Simulation summary

- monoclinic SnMn2S6 (space group C2/m, monoclinic), two-dimensional (2D) nanosheet, layer number N = 1: DFT (LDA) ionization potential 6.24 eV
- ScAl5N6 (space group P31m): hybrid DFT (HSE06) cell length a 5.513 Å, c 4.988 Å, theoretical density 3.338 g/cm3, ⟨d_NN⟩ 1.898 Å, closest atom–atom distance 1.863 Å